DFT results

Q: What does r2SCAN+rVV10 give for C$_{34}$H$_{8}$Cu$_{4}$F$_{20}$ in P$\bar{1}$, triclinic?
A: The mean Bader charge on copper atoms is 0.48 e, the mean Bader charge on carbon atoms is 0.32 e, the mean Bader charge on hydrogen atoms is 0.08 e and the mean Bader charge on fluorine atoms is -0.67 e.

Task: estimate the r²SCAN result for Pd$_{8}$SbV$_{2}$ in C2/m, monoclinic.
Answer: mean Bader charge on vanadium atoms 1.20 e, mean Bader charge on palladium atoms -0.37 e and mean Bader charge on antimony atoms 0.58 e

Q: What does r²SCAN give for GeMn$_{6}$Si in P4/mmm, tetragonal?
A: The mean Bader charge on manganese atoms is 0.22 e, the mean Bader charge on germanium atoms is -0.70 e and the mean Bader charge on silicon atoms is -0.62 e.

Q: What does r²SCAN give for Ba$_{6}$Cd$_{2}$In in Fmmm, orthorhombic?
A: The mean Bader charge on barium atoms is 0.82 e, the mean Bader charge on cadmium atoms is -1.56 e and the mean Bader charge on indium atoms is -1.80 e.

Q: What does r2SCAN+rVV10 give for AuBi$_{6}$Pd$_{3}$Sb$_{2}$ in R$\bar{3}$, rhombohedral?
A: The mean Bader charge on palladium atoms is -0.52 e, the mean Bader charge on gold atoms is -0.71 e, the mean Bader charge on bismuth atoms is 0.33 e and the mean Bader charge on antimony atoms is 0.15 e.

Q: What does r²SCAN give for Ag$_{2}$Au$_{8}$Mg in C2/m, monoclinic?
A: The mean Bader charge on magnesium atoms is 1.66 e, the mean Bader charge on silver atoms is 0.25 e and the mean Bader charge on gold atoms is -0.27 e.

Task: estimate the r²SCAN result for PdRhF6 in R-3.
Answer: mean Bader charge on palladium atoms 1.57 e, mean Bader charge on rhodium atoms 1.82 e and mean Bader charge on fluorine atoms -0.57 e

Task: estimate the r2SCAN+rVV10 result for C20H11N3 in P-1.
Answer: mean Bader charge on carbon atoms 0.14 e, mean Bader charge on hydrogen atoms 0.10 e and mean Bader charge on nitrogen atoms -1.30 e

Task: estimate the r²SCAN result for Y5Rh2Ga in I4/mcm.
Answer: mean Bader charge on yttrium atoms 1.39 e, mean Bader charge on rhodium atoms -2.30 e and mean Bader charge on gallium atoms -2.31 e

Task: estimate the r²SCAN result for AuGeOSc$_{4}$ in Cmcm, orthorhombic.
Answer: mean Bader charge on scandium atoms 1.57 e, mean Bader charge on gold atoms -2.58 e, mean Bader charge on germanium atoms -2.17 e and mean Bader charge on oxygen atoms -1.52 e

Q: What does r²SCAN give for Sc4Pd15In in P4/mmm?
A: The mean Bader charge on scandium atoms is 1.66 e, the mean Bader charge on palladium atoms is -0.50 e and the mean Bader charge on indium atoms is 0.83 e.

Task: estimate the r2SCAN+U result for Cs3Cu2F7 in I4/mmm.
Answer: mean Bader charge on cesium atoms 0.91 e, mean Bader charge on copper atoms 1.44 e and mean Bader charge on fluorine atoms -0.80 e